DFT results

Compound  Case  Functional  Remark  Result
amorphous Si3N4  Ni on Si's site  HSE06 hybrid DFT  this method missed its lab check in oxides; a learned potential made the glass; often inside a band  1σ site-to-site variation in the vertical trap level above EV, charge state change -2 to -3 0.26 eV
a-AlN  point defect Se_{Al}  HSE06 hybrid DFT  this method missed its lab check in oxides; a learned potential made the glass; often inside a band  1σ site-to-site variation in the vertical trap level above EV, charge state change 0 to +1 0.18 eV
a-InGaZnO4  point defect Cr_{In}  HSE06 hybrid DFT  this method missed its lab check; a learned potential made the glass; only 3 of 6 sites gave a value; often inside a band  1σ site-to-site variation in the vertical trap level above EV, charge state change +2 to +3 0.27 eV
amorphous HfSiO4  Cr on Hf's site  HSE06 hybrid DFT  this method missed its lab check; a learned potential made the glass  1σ site-to-site variation in the vertical trap level above EV, charge state change +2 to +1 0.49 eV; 1σ site-to-site variation in the vertical trap level above EV, charge state change +1 to 0 0.48 eV; 1σ site-to-site variation in the vertical trap level above EV, charge state change 0 to +1 0.27 eV; 1σ site-to-site variation in the vertical trap level above EV, charge state change 0 to -1 0.60 eV; 1σ site-to-site variation in the vertical trap level above EV, charge state change -1 to 0 0.52 eV; 1σ site-to-site variation in the vertical trap level above EV, charge state change -2 to -1 0.79 eV